DFT results

SOGGA run on NiY2F8(110) surface [C2/m], thickness t = 5.5 Å finished: total magnetic moment per atom = 0.18 μB per atom
DFT (PBEsol) run on Y4GeSnSe2 [I-4m2], neutral Ge vacancy, 32-atom cell, chemical potentials of the pure elements finished: formation energy = 2.41 eV
DFT (r2SCAN) run on RuAsO4 [I41md], neutral As vacancy, 24-atom cell finished: average displacement of first-nearest-neighbor atoms away from the defect site = 0.194 Å, largest displacement of a host atom = 0.285 Å
DFT (r2SCAN) run on ordered CdS0.5Te0.5(100) surface [Pmn21], thickness t = 6.5 Å finished: valence band maximum below the vacuum level = 5.80 eV
hybrid DFT (HSE06) run on Zn2AlGa3Se4S4 [P222] (remark: doubtful: it includes the strain energy of another functional's geometry) finished: mixing energy relative to ZnGa2Se2S2 and ZnAl2Se2S2 in the P-42m structure = -8.697 meV atom⁻¹
DFT (r2SCAN) run on Au2MnMg(110) surface [Fm-3m], thickness t = 9.0 Å (remark: doubtful) finished: density of states N(E) averaged over approximately E_F ± 0.2 eV = 0.420 states/eV per atom
MS0 run on RuTiHf [Cmcm] finished: density of states N(E) averaged over approximately E_F ± 0.4 eV = 0.943 states/eV per atom
DFT (r2SCAN) run on TiGe [Cmcm], (001) surface, 5.5 Å film finished: avg. NN distance r_NN = 2.544 Å, height difference between the highest and lowest nuclei in the film = 4.049 Å, shortest nearest-neighbor distance = 2.525 Å
MS-B86bl run on RhHfGe(10-10) surface [P-62m], thickness t = 22.7 Å finished: electron work function = 3.80 eV
DFT (PBEsol) run on ZnCa2SrN [Pmmm], O at the N position, 1/6 substitution finished: energy of substitution = -3.89 eV
r²SCAN+SOC run on BiLa4As2Te [P2/m] finished: calculated band gap E_g = 0.00 eV
DFT (PBEsol) run on V2UO6(11-20) surface [P-31m], thickness t = 7.4 Å finished: total magnetic moment per atom = 0.44 μB per atom